- Hf3P [I-4]: r²SCAN lattice constant a 10.72 Å, lattice constant c 5.276 Å
- NiK$_{2}$Br$_{5}$ [I4mm], Se at the Br position (5-fold site), 1 of 20 replaced: r²SCAN lattice constant a 7.528 Å, lattice constant c 9.239 Å, mean distance from the doped site to its nearest neighbour 2.350 Å, change in volume per atom 1.302 %